Calculations on an O atom (bonded to 3 In; 2.84 Å from the defect) at interstitial H (charge -1; as a hydroxyl; nearest metals Ga at 2.4 Å, In at 2.4 Å, In at 2.5 Å, In at 2.7 Å and In at 3.5 Å) in a-In-Ga-O (cation ratio In:Ga = 3:1) with HSE06 on r2SCAN geometries (remark: such values missed their lab check; a learned potential made the glass; metals trap two of the electrons, and in HSE06 such forms are almost never as stable as charge +1; includes a lasting rearrangement of the glass) yield a nuclear quadrupole coupling constant C_Q of ¹⁷O of 6.06 MHz.